First-principles data

Calculations on a two-dimensional crystal of Sn<sub>2</sub>GeS<sub>2</sub>Se<sub>4</sub> with HSE06 (remark: doubtful: it includes the strain energy of another functional's geometry) yield a mixing enthalpy ΔH<sub>mix</sub> with respect to Sn<sub>3</sub>S<sub>2</sub>Se<sub>4</sub> and Ge<sub>3</sub>S<sub>2</sub>Se<sub>4</sub> in the same 2D structure of 5.260 meV/atom.